First-principles data

When Zn_Al–Zn_Al in wurtzite AlN (P6_3mc) (charge +1, spin 3/2, about Cs symmetry, nucleus: Al with 4 N at 1.86 to 1.89 Å, 1.89 Å from the atom with the most spin) is calculated with HSE, the ²⁷Al quadrupolar coupling constant is -4.88 MHz, the EFG asymmetry parameter η is 0.30, the N↑ − N↓ in the atom's Voronoi cell is -0.004 electrons, the s-projected spin magnetization within the atom's PAW sphere is -0.005 electrons, the site-projected net spin of p character (PAW sphere) is -0.007 electrons and the atomic d spin population ρ_d (PAW sphere) is 0.007 electrons.